First-principles data

formula, symmetry, method, remark, result
In2SnI4, C2/m, MS-B86bl, doubtful, me* 0.49 m_0
tetragonal SnTiZr, No. 129, HSE06, -, density of states within about 0.2 eV of the Fermi energy 0.695 states/eV per atom